Computed values

compound & symmetry & case & method & result \\
\hline
Sn$_{2}$Sc & No. 141 & - & r2SCAN & α$_{sol}$ (flat surface) 35 %; plasmonic quality factor −ε$_{1}$/ε$_{2}$ at 250 nm 0.66; reflectivity at 250 nm 59 %; luminous transmittance in daylight (10 nm film) 21 % \\
Ni$_{2}$YSi$_{2}$ & No. 139 & - & r2SCAN & α$_{sol}$ (flat surface) 42 %; plasmonic quality factor −ε$_{1}$/ε$_{2}$ at 633 nm 0.13; reflectivity at 633 nm 48 %; difference in %R between polarizations (λ = 633 nm) 10 points; ratio of the second-largest to the largest principal plasma energy 0.78 \\
In$_{2}$CsC$_{4}$ & No. 51 & - & r²SCAN+rVV10 & α$_{sol}$ (flat surface) 38 %; plasmonic quality factor −ε$_{1}$/ε$_{2}$ at 633 nm 0.23; reflectivity at 633 nm 66 %; luminous transmittance in daylight (10 nm film) 43 %; difference in %R between polarizations (λ = 633 nm) 33 points; ratio of the second-largest to the largest principal plasma energy 0.98 \\
LiPdGaGe & Pbam & wavelength: 800, thickness: 10 & r2SCAN & α$_{sol}$ (flat surface) 33 %; luminous transmittance in daylight (10 nm film) 21 %; bandwidth of hyperbolic dispersion 0.00 eV; difference in %R between polarizations (λ = 800 nm) 4 points \\
InHg$_{2}$Mg$_{3}$ & No. 51 & - & r2SCAN & α$_{sol}$ (flat surface) 13 %; plasmonic quality factor −ε$_{1}$/ε$_{2}$ at 250 nm 3.39; reflectivity at 250 nm 81 %; luminous transmittance in daylight (10 nm film) 30 %; difference in %R between polarizations (λ = 250 nm) 1 points \\
Sn$_{4}$InMg & No. 47 & - & r2SCAN & α$_{sol}$ (flat surface) 16 %; plasmonic quality factor −ε$_{1}$/ε$_{2}$ at 250 nm 4.26; reflectivity at 250 nm 86 %; luminous transmittance in daylight (10 nm film) 11 % \\
FeNbSi & No. 62 & - & r2SCAN & α$_{sol}$ (flat surface) 44 %; plasmonic quality factor −ε$_{1}$/ε$_{2}$ at 633 nm 0.00; reflectivity at 633 nm 53 %; difference in %R between polarizations (λ = 633 nm) 6 points; ratio of the second-largest to the largest principal plasma energy 0.98 \\
BaGe$_{3}$ & No. 194 & - & r2SCAN & α$_{sol}$ (flat surface) 47 %; plasmonic quality factor −ε$_{1}$/ε$_{2}$ at 532 nm 0.00; reflectivity at 532 nm 54 %; luminous transmittance in daylight (10 nm film) 39 %; difference in %R between polarizations (λ = 532 nm) 29 points \\
SrMg2Pd & Cmcm & - & r2SCAN & α$_{sol}$ (flat surface) 28 %; plasmonic quality factor −ε$_{1}$/ε$_{2}$ at 532 nm 1.00; reflectivity at 532 nm 65 %; luminous transmittance in daylight (10 nm film) 45 %; difference in %R between polarizations (λ = 532 nm) 11 points \\
Co$_{2}$LuSi$_{2}$ & No. 139 & - & r2SCAN & α$_{sol}$ (flat surface) 44 %; plasmonic quality factor −ε$_{1}$/ε$_{2}$ at 633 nm 0.25; reflectivity at 633 nm 52 %; difference in %R between polarizations (λ = 633 nm) 26 points; ratio of the second-largest to the largest principal plasma energy 0.69 \\
Mg$_{11}$Sr$_{4}$Li$_{5}$P$_{4}$ & No. 129 & - & r2SCAN & α$_{sol}$ (flat surface) 27 %; plasmonic quality factor −ε$_{1}$/ε$_{2}$ at 532 nm 1.51; reflectivity at 532 nm 68 %; luminous transmittance in daylight (10 nm film) 55 %; difference in %R between polarizations (λ = 532 nm) 4 points; ratio of the second-largest to the largest principal plasma energy 1 \\
ZrScSi$_{4}$ & No. 38 & - & r2SCAN & α$_{sol}$ (flat surface) 44 %; plasmonic quality factor −ε$_{1}$/ε$_{2}$ at 633 nm 0.00; reflectivity at 633 nm 55 %; luminous transmittance in daylight (10 nm film) 19 %; difference in %R between polarizations (λ = 633 nm) 2 points; ⟨ε$_{2}$^inter⟩ (λ = 800–2500 nm) 29.1 \\
In$_{4}$PdCa & No. 63 & - & r2SCAN & α$_{sol}$ (flat surface) 29 %; plasmonic quality factor −ε$_{1}$/ε$_{2}$ at 532 nm 0.74; reflectivity at 532 nm 67 %; luminous transmittance in daylight (10 nm film) 21 %; difference in %R between polarizations (λ = 532 nm) 7 points \\
NbHfB$_{3}$ & No. 63 & - & r²SCAN+rVV10 & α$_{sol}$ (flat surface) 44 %; plasmonic quality factor −ε$_{1}$/ε$_{2}$ at 633 nm 0.00; reflectivity at 633 nm 52 %; difference in %R between polarizations (λ = 633 nm) 6 points \\
HfZrSiCl2 & P3m1 & - & r²SCAN+rVV10 & α$_{sol}$ (flat surface) 54 %; plasmonic quality factor −ε$_{1}$/ε$_{2}$ at 633 nm 0.00; reflectivity at 633 nm 34 % \\
LiPtSb & F-43m & - & r²SCAN+rVV10 & α$_{sol}$ (flat surface) 23 %; ratio of the second-largest to the largest principal plasma energy 1 \\